Calculated properties

[Sn(OH)6]²⁻ anion in water, singlet octahedral complex by B3LYP-D4/C-PCM with 12 explicit outer waters => mean Sn–O(hydroxido) bond length 2.094 Å, avg. no. of H-bonds donated to outer H₂O 5.7, mean H-bond count with outer waters (solute as acceptor) 10